First-principles data

Task: estimate the rev-vdW-DF2//r²SCAN+rVV10 result for Ge(110), with one H on each top Ge atom, after adsorbing 2.9 HCl per nm² (1.36 nm² cell) (remark: a rebuilt layer, which a real surface needn't reach; r2SCAN+rVV10 missed its lab check on level shifts).
Answer: E<sub>vac</sub>(modified) − E<sub>vac</sub>(unmodified), each relative to the potential deep in the slab 0.71 eV

Task: estimate the RPBE//r²SCAN+rVV10 result for H-terminated 4H-SiC(0001) (one H per top Si) with 9.2 H per nm² replaced by I (surface area of 0.98 nm² per cell) (remark: a rebuilt layer, which a real surface needn't reach; on the hexagonally stacked one of this polytype's two terraces; r2SCAN+rVV10 missed its lab check on level shifts).
Answer: E<sub>vac</sub>(modified) − E<sub>vac</sub>(unmodified), each relative to the potential deep in the slab 0.68 eV

Q: What does RPBE//r²SCAN+rVV10 give for bare ZrO<sub>2</sub>(001) (monoclinic, rearranged, 2.8 O replaced per nm², 2 F added per O removed) (surface area of 1.07 nm² per cell)?
A: The E<sub>vac</sub>(modified) − E<sub>vac</sub>(unmodified), each relative to the potential deep in the slab is 0.06 eV.

Task: estimate the rev-vdW-DF2//r²SCAN+rVV10 result for hydroxylated bixbyite Y<sub>2</sub>O<sub>3</sub> (111) slab, 3.1 bridging OH per nm², 3.1 OH per nm² replaced by Br (surface area of 1.94 nm² per cell).
Answer: E<sub>vac</sub>(modified) − E<sub>vac</sub>(unmodified), each relative to the potential deep in the slab 1.78 eV

Task: estimate the RPBE//r²SCAN+rVV10 result for AlN(0001) with 0.75 ML F (relative to top-layer Al) and 1.0 HF nm⁻² adsorbed (surface area of 1.00 nm² per cell) (remark: a rebuilt layer, which a real surface needn't reach; the polar slab has an unscreened field).
Answer: E<sub>vac</sub>(modified) − E<sub>vac</sub>(unmodified), each relative to the potential deep in the slab 0.56 eV

Task: estimate the rev-vdW-DF2//r²SCAN+rVV10 result for rearranged amorphous SiO<sub>2</sub> with free OH groups after adsorption of 5.5 HF/nm² (surface area of 1.45 nm² per cell) (remark: a rebuilt layer, which a real surface needn't reach; one patch of a glass that a learned potential made).
Answer: E<sub>vac</sub>(modified) − E<sub>vac</sub>(unmodified), each relative to the potential deep in the slab 0.55 eV

Task: estimate the RPBE//r²SCAN+rVV10 result for a restructured amorphous Si<sub>3</sub>N<sub>4</sub> surface with F and NH, F-substituted at 5.2 N per nm² (3 F per N) (surface area of 1.16 nm² per cell) (remark: a rebuilt layer, which a real surface needn't reach; one patch of a glass that a learned potential made).
Answer: E<sub>vac</sub>(modified) − E<sub>vac</sub>(unmodified), each relative to the potential deep in the slab 0.99 eV

Task: estimate the HSE06//r²SCAN+rVV10 result for initially bare GaAs(110), after adsorbing 26.6 O per nm² (1.35 nm² cell) (remark: a rebuilt layer, which a real surface needn't reach; r2SCAN+rVV10 missed its lab check on level shifts).
Answer: E<sub>vac</sub>(modified) − E<sub>vac</sub>(unmodified), each relative to the potential deep in the slab -0.03 eV